Simulation summary

Compound & Space group & Theory & Volume [Å³/atom] \\
\hline
Nb$_{2}$WCo$_{4}$Ag & No. 47 & DFT-PBEsol & 13.2 \\
Mn$_{2}$VS$_{4}$ & No. 12 & DFT-PBEsol & 14.2 \\
Ti$_{4}$Ag$_{3}$Au$_{5}$ & No. 44 & DFT-r2SCAN & 17.3 \\
Yb$_{2}$Pd$_{5}$Pt & No. 139 & DFT-PBEsol & 16.5 \\
Ni$_{2}$AlB$_{2}$ & No. 10 & SevenNet-l3i5 (machine-learned potential) & 9.5 \\
LuNiGa$_{2}$ & No. 63 & DFT-PBEsol & 16.0 \\
Ag$_{2}$Al & No. 15 & DFT-r2SCAN & 16.5 \\
Lu$_{3}$InS$_{2}$O$_{4}$ & No. 1 & DFT-r2SCAN & 17.1 \\
Mg2AgAuIn2Te6 & P1 & DFT-PBEsol & 33.0 \\
ordered MgS$_{0.5}$Se$_{0.5}$ & No. 122 & GAM & 25.1 \\
HfTiTe6 & P1 & r²SCAN+D3(BJ) & 28.1 \\
Ba$_{2}$AuAs & No. 225 & DFT-PBEsol & 30.1 \\